r2SCAN+rVV10 (on a learned potential's structures, which DFT didn't relax again where its forces were small, with any size correction from that potential's own relaxations) predicts that Na2CdSe2 (Pbcn) (ion: Na, by: vacancy, directions: 1) has a Na vacancy migration barrier of 0.02 eV.